First-principles data

| Formula | Space group | Case | Functional | Remark | Result |
|---|---|---|---|---|---|
| non-crystalline In-Ga oxide of metal composition In:Ga = 3:1 | - | In atom (bonded to 4 O; 2.73 Å from the defect) at interstitial H (charge +1; as a hydroxyl; nearest metals Ga at 2.4 Å, In at 2.6 Å, In at 2.7 Å, In at 2.9 Å and In at 3.1 Å) | LAK on r²SCAN geometries | such values missed their lab check, which had only other elements; a learned potential made the glass | ¹¹⁵In C_Q 217 MHz |
| Ru | P63/mmc, #194 | S trapped at a vacancy, sulfur uptake from gaseous S2 at a site bordered by 9 Ru, counting the cost of creating the vacancy | RPBE on rescaled r²SCAN geometries | not checked against measurements | solution energy without ZPE correction 1.43 eV; impurity solution energy after r2SCAN zero-point correction 1.44 eV |
| clean Si(001)-2×1 with −1.5% in-plane biaxial strain | - | neutral Bi atom on Si's site, surface supercell of 2.29 nm² | r²SCAN+rVV10 | this method missed its lab check; may include the trapping of the dopant's carrier; the reference's carrier lies at the surface, so it depends on that one's depth | E_seg, 9th → 1st (outermost) layer (negative if favorable) -2.40 eV; ΔE_seg (L9 → L2), <0 favourable -0.72 eV; layer-9-to-layer-3 segregation energy, inter-row position, negative values favour segregation -0.46 eV; E_seg(9→3), site below a dimer row, negative = favourable -0.24 eV; E(layer 4, between dimer rows) − E(layer 9) -0.42 eV; segregation energy to the 4th atomic layer from the 9th, under a dimer row (negative = energetically favored) -0.26 eV |
| OH-terminated α-cristobalite SiO2(101) with 4.9 single Si-OH groups per nm² | - | band of the Hf-O stretch of OH bonded to Hf (the higher in wavenumber of 2 such; one mode per cell) at the reacting site after the step O-HfCl2(OH)* + H2O → O-HfCl(OH)2* + HCl (earlier: HfCl4 binds at O-H and loses Cl as HCl, then H2O replaces the grafted group's Cl with OH, releasing HCl), simulation cell of 1.6 nm² | PBEsol | the product may have lower forms | d_avg of the bonds involved in the stretching mode 1.896 Å |
| gaseous Sb(SH)2 | - | name: bis(sulfanyl)antimony | binary-encounter-Bethe (BEB) theory on G0W0 levels//ωB97X-D3(BJ) | this method missed its lab check | maximum total electron-impact ionization cross section 14.0 Å² |
| Al(CH3)2(Cp)* → Al(CH3)(Cp)* + CH3* on the Al/Rh-terminated RhAl(110) surface | - | - | harmonic transition-state theory on r²SCAN+rVV10//rev-vdW-DF2 | the same calculation in rev-vdW-DF2 missed its lab check on barriers; an adsorbate's ring lies on the surface, and has nearly left its metal | log10(k1/s⁻¹), forward step, T = 200 °C 11.8; log10(k1/s⁻¹), forward step, T = 300 °C 12.0; log10(k1/s⁻¹), forward step, T = 400 °C 12.1; lg(k_rev/s⁻¹) at 300 °C, site-normalised, unit coverages 9.1 |
| amorphous indium gallium zinc oxide with an atomic ratio of In:Ga:Zn = 5:1:3 | - | O atom (bonded to 3 In and 1 Zn; 3.40 Å from the defect) at an O vacancy with one H 3.8 Å away (charge -1; as H on metal; the missing O was bonded to 1 Ga and 2 Zn; the metals nearest to the vacant site are In at 1.6 Å, In at 1.8 Å, Zn at 1.9 Å, Zn at 3.5 Å and In at 3.6 Å) | LAK on r²SCAN geometries | such values missed their lab check; a learned potential made the glass; it may ionize in a larger cell; metals trap two of the electrons, and in HSE06 such forms are almost never as stable as charge +1 | ¹⁷O quadrupolar coupling constant C_Q 1.71 MHz |
| loss of the cyclic CH2CH2CHCHCH2CHCHCH ligand from adsorbed Pt(cyclo-CH2CH2CHCHCH2CHCHCH) to the Pt(111) surface, leaving Pt* | - | - | rev-vdW-DF2 | the saddle has no imaginary mode on a rigid slab; the barrier may be too low, as DFT didn't follow the whole path; the barrier may be far too high, as the path may not begin at the reactant's lowest pose; DFT didn't follow the whole path | transition-state Pt–C bond length for the bond being broken 2.69 Å; net QTAIM charge on the adsorbate in the transition state 0.15 e; ΔZPE‡ (forward) -0.03 eV |
| first transition state for Si–O bond cleavage in SiF3-OSiH3 (SiO2 cluster model) by H3PO4 in water | - | 6 further explicit waters, etchant at 1 mol/L, associative path; at this point: Si-O forms | B3LYP-D4/C-PCM | - | length of the Si–O bond to the leaving group 1.590 Å; imaginary-mode frequency νi (magnitude) 90 cm⁻¹; incipient Si–O bond length 2.297 Å; angle between the forming bond and the leaving-group bond 85 degrees |
| cubic Y2O3 | Ia-3 | N on O's site next to Si on Y's site, charge 0, C1 symmetry, atom: the defect's N, with 1 Si, 3 Y and 4 O as neighbours | r2SCAN | - | largest principal self-force constant with all other atoms frozen 24.6 eV/Å²; middle eigenvalue of the on-site force-constant matrix with all other atoms held fixed 8.32 eV/Å²; on-site IFC (softest axis, other atoms fixed) 7.99 eV/Å² |
| a-GeO2 | - | one triplet O2 molecule, at one cell's bottleneck, in a ring of 7 Ge and 7 O atoms, centred 2.24 Å from the nearest atom of the undisturbed glass, closest contact O to O 2.53 Å, at the transition state | r²SCAN+rVV10 | a learned potential made the glass; the search can miss sites where the gas takes an electron or reacts | guest harm. vib. freq. (highest, glass fixed) 1610 cm⁻¹; harmonic wavenumber ν̃ of the 2nd highest guest mode in a rigid glass matrix 230 cm⁻¹; ω_harm of the guest (3rd highest mode, fixed host) 220 cm⁻¹; harmonic vibrational frequency of the guest's 4th highest mode with the glass atoms frozen 180 cm⁻¹; harmonic vibrational frequency of the guest's 5th highest mode with the glass atoms frozen 70 cm⁻¹ |
| tin-oxo resist model compound Sn(CH3)(OH)2-OSn(OH)2CH3 undergoing Sn–O cleavage by H2SO4 in aqueous medium | - | with 3 extra waters treated explicitly, 1 mol L⁻¹ preassembled etchant, metal first coordinates the incoming group | ωB97M-V/SMD//B3LYP-D4 | this method missed its lab check; includes the metal's uptake of water; the metal may hold too few waters; forms with a further bridge, which can be much lower, were left out | ΔG of the reactant complex vs. separated reactants (25 °C) -67.1 kJ mol⁻¹; ΔG_TS1 relative to the sum of the isolated reactants (Sn–O bond making, T = 25 °C) -53.1 kJ mol⁻¹ |
| amorphous indium gallium zinc oxide with an atomic ratio of In:Ga:Zn = 3:2:1 | - | Zn atom (bonded to 4 O at 1.88 to 2.16 Å), quenched, defect-free, sample ID 4 | r²SCAN with semicore states | such values missed their lab check; a learned potential made the glass | ⁶⁷Zn C_Q 31.4 MHz |
| Al | Fm-3m | interstitial Br, most stable site, Br next to 4 Al | r2SCAN | - | smallest ħω of the three localized Br modes in a rigid host lattice 24 meV; intermediate ħω of the three localized Br modes in a rigid host lattice 24 meV; energy of the highest of the three local vibrational modes of Br in a frozen host lattice 24 meV |
| CoSi2 | Fm-3m, #225 | C1 fluorite lattice, fully relaxed shear along [11-2] on the (111) plane | r2SCAN | - | lowest phonon frequency on a small supercell's q-grid at shear strain γ = 17.5% (zone-center acoustic modes omitted, negative for an unstable mode) 1.63 THz |
| polar orthorhombic HfO2 | Pca21, #29 | Ta substituting for Hf, -2 charge state, S = 1/2, symmetry close to C1 | HSE06 | this charge is never the stable one; the electron may be partly the host's own | net unpaired spin on all hafnium atoms combined 0.11 electrons; net unpaired spin on all oxygen atoms combined 0.25 electrons; net unpaired spin on all tantalum atoms combined 0.64 electrons |